Simulation summary

According to PBEsol+DMFT, TiPt2S5Se (P3m1, No. 156) has a largest lasting moment of a d shell in the paramagnet of 0.000 μB and a largest instantaneous moment of a d shell of 1.454 μB.